Y4As2PSb [Cmmm] by PET-MAD-S 1.6 (machine-learned potential) -> volume 25.4 Å³/atom